Relaxed structures from a DFT study of HCOOH adsorbed on Ir(111) precovered with 1.9 hfac per nm²

They can include metastable forms and reference structures, such as a clean host or a free molecule. Learned potentials proposed many of the starting structures, and made any amorphous part.

A slab (C16F18H5Ir150O8), relaxed in rev-vdW-DF2 with the first 100 atoms held:
197
Lattice="13.643 0 0 -6.8215 11.8152 0 0 0 30" pbc="T T F"
Ir 1.364 0.788 6
Ir 4.093 0.788 6
Ir 6.821 0.788 6
Ir 9.55 0.788 6
Ir 12.279 0.788 6
Ir 0 3.151 6
Ir 2.729 3.151 6
Ir 5.457 3.151 6
Ir 8.186 3.151 6
Ir 10.914 3.151 6
Ir -1.364 5.514 6
Ir 1.364 5.514 6
Ir 4.093 5.514 6
Ir 6.822 5.514 6
Ir 9.55 5.514 6
Ir -2.729 7.877 6
Ir 0 7.877 6
Ir 2.729 7.877 6
Ir 5.457 7.877 6
Ir 8.186 7.877 6
Ir -4.093 10.24 6
Ir -1.364 10.24 6
Ir 1.364 10.24 6
Ir 4.093 10.24 6
Ir 6.822 10.24 6
Ir 0 0 8.228
Ir 2.729 0 8.228
Ir 5.457 0 8.228
Ir 8.186 0 8.228
Ir 10.914 0 8.228
Ir -1.364 2.363 8.228
Ir 1.364 2.363 8.228
Ir 4.093 2.363 8.228
Ir 6.822 2.363 8.228
Ir 9.55 2.363 8.228
Ir -2.729 4.726 8.228
Ir 0 4.726 8.228
Ir 2.729 4.726 8.228
Ir 5.457 4.726 8.228
Ir 8.186 4.726 8.228
Ir -4.093 7.089 8.228
Ir -1.364 7.089 8.228
Ir 1.364 7.089 8.228
Ir 4.093 7.089 8.228
Ir 6.821 7.089 8.228
Ir -5.457 9.452 8.228
Ir -2.729 9.452 8.228
Ir 0 9.452 8.228
Ir 2.729 9.452 8.228
Ir 5.457 9.452 8.228
Ir 0 1.575 10.456
Ir 2.729 1.575 10.456
Ir 5.457 1.575 10.456
Ir 8.186 1.575 10.456
Ir 10.914 1.575 10.456
Ir -1.364 3.938 10.456
Ir 1.364 3.938 10.456
Ir 4.093 3.938 10.456
Ir 6.822 3.938 10.456
Ir 9.55 3.938 10.456
Ir -2.729 6.301 10.456
Ir 0 6.301 10.456
Ir 2.729 6.301 10.456
Ir 5.457 6.301 10.456
Ir 8.186 6.301 10.456
Ir -4.093 8.665 10.456
Ir -1.364 8.665 10.456
Ir 1.364 8.665 10.456
Ir 4.093 8.665 10.456
Ir 6.821 8.665 10.456
Ir -5.457 11.027 10.456
Ir -2.729 11.027 10.456
Ir 0 11.027 10.456
Ir 2.729 11.027 10.456
Ir 5.457 11.027 10.456
Ir 1.364 0.788 12.684
Ir 4.093 0.788 12.684
Ir 6.821 0.788 12.684
Ir 9.55 0.788 12.684
Ir 12.279 0.788 12.684
Ir 0 3.151 12.684
Ir 2.729 3.151 12.684
Ir 5.457 3.151 12.684
Ir 8.186 3.151 12.684
Ir 10.914 3.151 12.684
Ir -1.364 5.514 12.684
Ir 1.364 5.514 12.684
Ir 4.093 5.514 12.684
Ir 6.822 5.514 12.684
Ir 9.55 5.514 12.684
Ir -2.729 7.877 12.684
Ir 0 7.877 12.684
Ir 2.729 7.877 12.684
Ir 5.457 7.877 12.684
Ir 8.186 7.877 12.684
Ir -4.093 10.24 12.684
Ir -1.364 10.24 12.684
Ir 1.364 10.24 12.684
Ir 4.093 10.24 12.684
Ir 6.822 10.24 12.684
Ir 13.637 -0.001 14.911
Ir 1.36 2.364 14.875
Ir 4.089 2.369 14.908
Ir 6.823 2.354 14.881
Ir 9.556 2.356 14.89
Ir 12.262 2.368 14.927
Ir -0.01 4.727 14.904
Ir 2.736 4.723 14.921
Ir 5.453 4.723 14.91
Ir 8.195 4.722 14.889
Ir 10.909 4.727 14.93
Ir -4.086 7.102 14.93
Ir -1.367 7.085 14.937
Ir 1.362 7.096 14.89
Ir 4.099 7.092 14.881
Ir 6.83 7.097 14.896
Ir -2.736 9.435 14.942
Ir -0.001 9.44 14.926
Ir -5.461 9.461 14.902
Ir 2.73 9.455 14.896
Ir 5.472 9.462 14.917
Ir -4.105 11.806 14.902
Ir -1.367 11.804 14.89
Ir 1.369 11.792 14.924
Ir 4.097 11.81 14.951
Ir -2.742 11.075 17.05
Ir 0.037 1.612 17.058
Ir 2.715 1.583 17.073
Ir 5.451 1.576 17.059
Ir 8.136 1.586 17.05
Ir 10.907 1.581 17.088
Ir 1.358 3.934 17.075
Ir 6.827 3.921 17.057
Ir 8.168 6.249 17.053
Ir -2.737 6.285 17.131
Ir 0.045 6.298 17.067
Ir 2.736 6.322 17.067
Ir 5.463 6.303 17.069
Ir -4.106 8.642 17.102
Ir 4.116 8.609 17.058
Ir -1.349 8.666 17.129
Ir 2.724 11.012 17.087
Ir 5.451 11.008 17.109
Ir 4.09 3.945 17.179
Ir 9.528 3.907 17.196
Ir -1.343 3.96 17.209
Ir 6.837 8.639 17.195
Ir 1.388 8.666 17.208
Ir -0.043 11.041 17.172
Ir -5.458 11.069 17.181
O 10.49 1.894 19.023
O -4.618 8.487 19.036
O 2.622 10.534 19.028
C 10.239 3.247 19.106
C 7.739 8.979 19.113
C 1.557 9.659 19.108
H 2.267 4.963 19.182
O -2.538 6.304 19.209
O -1.52 8.925 19.201
C -5.791 10.534 19.248
O 5.552 11.265 19.178
O 4.382 3.806 19.316
C -2.008 3.953 19.267
C 0.276 10.539 19.251
C -0.935 9.903 19.729
C 6.676 11.228 19.736
C -2.066 5.306 19.798
H 0.529 11.435 19.835
H -1.368 3.305 19.883
H -4.904 10.764 19.856
F 8.059 2.837 20.041
F 7.001 6.94 20.147
C 3.665 4.213 20.245
O 2.524 4.832 20.155
F 2.98 8.033 20.156
C 9.25 3.442 20.276
C 7.053 8.281 20.306
C 1.828 8.723 20.302
F 8.999 4.752 20.522
F 0.828 7.825 20.48
F 5.786 8.724 20.498
F 0.584 1.432 20.708
F -1.937 11.785 20.753
C -0.045 0.259 21.026
C -1.622 10.48 20.989
F -0.153 5.29 21.166
C -1.479 5.58 21.203
H 3.996 4.05 21.282
F -2.747 9.827 21.295
F 9.743 2.898 21.413
F 12.4 0.553 21.532
F 7.739 8.522 21.452
F 1.931 9.438 21.45
F -1.637 6.852 21.577
F -0.791 10.442 22.049
F -6.128 11.46 21.969
F -2.045 4.784 22.132
